Simulation summary

hexagonal Na3P (P63/mmc), (0001) surface, 4.4 Å film
functional: PBE+D3(BJ)
IP: 2.60 eV

InBr (Cmcm), sheet, 1 layer
functional: rev-vdW-DF2
IP: 5.21 eV

orthorhombic Cd3SSeTe(100) surface (Imm2), 8.9 Å thick film
functional: PBE0@PBE
IP: 6.33 eV

monoclinic ordered Sb2Se0.5Te2.5 (P2/m), atomically thin sheet, layer count 2
functional: PBE+D3(BJ)
IP: 4.72 eV

orthorhombic HfK4CS6(010) surface (Imm2), 5.7 Å thick film
functional: HSE06@PBE
IP: 4.66 eV

AsP, neutral arsenic antisite on the phosphorus site (As_P) (site 3 of 3) in a sheet, 36-atom supercell
functional: DFT (PBE)
IP: 4.47 eV

rhombohedral BiSbSe2Te (R3m), atomically thin sheet, layer count 3
functional: PBE+D3(BJ)
IP: 5.25 eV

monoclinic BiSbSe3(010) surface (Cc), 14.9 Å thick film
functional: DFT (PBE)
IP: 4.53 eV

GaLiTe2, (11-20) slab, slab thickness of about 11 Å, indexed in the ordered cell, Te atoms nearest the surface replaced with S
functional: vdW-DF-C09
IP: 5.09 eV

orthorhombic ordered Ga0.5Al0.5N(100) surface (Pmn21), 7.9 Å thick film
functional: HSE06@PBE
IP: 6.63 eV

ordered Ba0.75Ca0.25BiS2F, atomically thin sheet
functional: DFT (r2SCAN)
remark: doubtful
IP: 5.06 eV

SrCl2, (010) slab, roughly 13 Å in thickness, outermost Cl sites occupied by I
functional: DFT (PBEsol)
IP: 6.67 eV

tetragonal LuLi2Cl5(100) surface (I4/m), 8.1 Å thick film
functional: DFT-LDA
IP: 7.68 eV

HgZnSe2 (P3m1), (11-20) surface, 6.2 Å film
functional: DFT (PBEsol)
IP: 5.72 eV

1T-SnSe2, atomically thin sheet, layer count 2
functional: r2SCAN+rVV10
IP: 6.27 eV

monoclinic ordered Bi2S0.5Se2.5 (C2/m), atomically thin sheet, layer number N = 1
functional: HSE06@PBE
IP: 6.23 eV